| formula | symmetry | case | method | remark | density of states within about 0.2 eV of the Fermi level [states/eV per atom] |
|---|---|---|---|---|---|
| LaSbTe (100) | P4/nmm, #129 | 11.1 Å thick film | DFT (LDA) | doubtful | 0.512 |